DFT results

Formula	Case	Method	Remark	Result
the gas-phase dissociative electron attachment e⁻ + SnH2 → SnH⁻ + H	-	r2SCAN-D4//ωB97X-D3(BJ)	not checked against measurements	thermochemical onset at 0 K 1.20 eV
organosilicate glass (SiCOH) with CH2 as a quarter of its bridges (modelled as Si32C16O48H32)	reaction Si-C + H2 → Si-H + H-C of one molecule with one Si-C bond, at one 1.86 Å bond picked as typical, with the attacked Si bonded to 2 O and 2 C, and the leaving C to 2 H and 2 Si at angles of 107°, 110° and 115° to the bond, in the product	r2SCAN+rVV10	the glass is a bond-switching model	Bader effective charge of the Si being attacked 3.03 e; net Bader charge on the departing C -0.70 e; net Bader charge on the reacting molecule's attacking H -0.67 e; net Bader charge on the transferring H 0.01 e